Simulation summary

monoclinic hafnia in P2_1/c, No. 14, B_i center, net magnetization 0 μB (q = +3), 1 μB (q = +2), metastable geometry for q = +2; r²SCAN (remark: one charge is never the lowest (negative U); the host also self-traps holes; such barriers missed their lab check, and real ones can be far lower); hole capture barrier Eb (classical, CCD, initial charge state q = +2) 2.04 eV